Computed values

Formula & Symmetry & Case & Functional & Remark & Result \\
\hline
V6IrAl & Pm-3 & - & AM05 & - & V/N 13.2 Å^3/atom \\
Ga3InBa & #119 & - & HSE06 & - & calculated electronic band gap 0.00 eV \\
AlGa2B3N2As4 & #8 & - & r2SCAN & - & formation enthalpy -0.19 eV per atom \\
FeGa2Si & P63/mmc & -2.4% biaxial strain in the (0001) plane & HSE06 & - & DOS within ~0.2 eV of EF 0.278 states/eV per atom; strain energy per atom 20.66 meV per atom; ⟨σ∥⟩ (tension positive) -11.01 GPa \\
CuZr2As4 & #115 & (001) biaxial strain, ε = +1.5% & MACE-MPA-0 (machine-learned potential) & - & strain energy per atom 4.109 meV per atom; ⟨σ∥⟩ (tension positive) 2.270 GPa \\
GaInSSe & #186 & - & optB88-vdW & doubtful: it includes the strain energy of another functional's geometry & formation enthalpy -0.57 eV per atom \\
yttrium pentaphosphide (YP5) & #11 & - & HSE06 & - & V/N 20.2 Å^3/atom \\
LaCaNaBr6 & #143 & - & PBEsol & without LO-TO splitting & highest phonon wavenumber at q = 0 (without LO–TO splitting) 147 cm-1 \\
Sn2Si3 & #8 & - & r2SCAN & - & formation enthalpy 0.14 eV per atom \\
NbIn3Te2 & #139 & keeping the In3SbTe2 lattice & MACE-MPA-0 (machine-learned potential) & without LO-TO splitting & highest phonon wavenumber at q = 0 (without LO–TO splitting) 168 cm-1 \\
C2INO & P-1 & at 8 GPa & HSE06+D3 & - & unit-cell edge length a 3.632 angstrom; lattice parameter b 6.680 angstrom; unit-cell edge length c 6.969 angstrom; ρ 4.008 g cm⁻³; mean nearest-neighbour (NN) spacing 1.353 angstrom; minimum first-shell distance around C 1.153 angstrom \\
hexagonal WC & P-6m2 & +4.5% shear strain between [0001] and [11-20] & LDA & - & DOS within ~0.2 eV of EF 0.158 states/eV per atom; mean Fermi velocity ⟨vF⟩ 5.301 10⁵ m/s \\